Computed values

According to DFT-HSE06, Zn2CaBaGe2 [No. 164] has a density of states within about 0.2 eV of the Fermi level of 0.108 states/eV per atom.

According to DFT-HSE06, Rh2FeTa [No. 123] (remark: doubtful; without LO-TO splitting) has a highest zone-center phonon frequency of 249 cm-1.

At the WC level, SiF3 [Fm-3m] shows a calculated smallest direct gap of 4.346 eV.

At the DFT-PBEsol level, scheelite WSrO4 [No. 88] shows a lowest optical phonon at the zone centre (negative if imaginary) of 68.82 cm⁻¹, a mean electronic relative permittivity of 3.625, a long-wavelength refractive index (mean over directions) of 1.904 and a birefringence (extraordinary less ordinary index) of 0.015. When it is measured, the refractive index is 1.9267 (scheelite, single crystal, at 435.8 nm, in the basal plane, minimum deviation prism).

At the r2SCAN+rVV10 level, Al2Ga2Te3Se3 [No. 8] (on the lattice of Ga2Al2Te3S3) shows a lowest optical phonon at the zone centre (negative if imaginary) of 39.70 cm⁻¹.

According to DFT (LDA), Hf2TiS5Se [Cm] has a hole mass (harmonic mean over directions) of 0.267 m_e.

At the PBEsol+U level, Pt2EuSrGe6 [No. 38] shows a density of states within about 0.2 eV of the Fermi level of 0.308 states/eV per atom, a spin polarisation near the Fermi level of 0.05 % and a largest spin moment on one atom of 6.721 μB.

According to AM05, PdIrO4 [No. 65] (remark: doubtful: it includes the strain energy of another functional's geometry) has a formation energy of -0.54 eV/atom.

According to HSE03, GaZnCoPt [No. 216] (remark: not the ground state) has a volume of 13.9 Å³/atom.

At the DFT-PBEsol level, NbTiGe [No. 46] shows a lowest optical phonon at the zone centre (negative if imaginary) of 127.2 cm⁻¹, an electron-phonon coupling constant λ of 0.370 and an electrons' mean free path at 300 K of 4.481 nm.

According to DFT-PBEsol, Ta3Mn3Ir3AlTl2 [Imm2] has a volume of 15.0 Å³/atom.

According to DFT-PBEsol, Al6PAs2Sb3 [No. 156] has a mean electron effective mass of 0.13 m_e.